| crystal | case | method | remark | E_coads (both molecules before reaction, negative when bound) [eV] | E(separated products) − E(separated reactants) [eV] | net energy change from separated reactants to separated products at the best site located [eV] | reaction energy from separated reactants to adsorbed products [eV] | desorption energy E_des of the volatile product [eV] |
|---|---|---|---|---|---|---|---|---|
| α-cristobalite SiO₂(101) surface with 4.9 single silanols/nm² | etch step (*NH)2(*O)SiF + HF(g) + H2O(g) → (*NH)2SiF2 + *OH + H2O(g) (HF breaking the Si-O back bond, with H2O as the proton's relay; NH in place of two of the site's O neighbours), simulation cell of 1.63 nm² | HSE06-D3(BJ)//r²SCAN+rVV10 | not checked against measurements | -1.23 | 0.00 | -0.10 | -0.72 | 0.72 |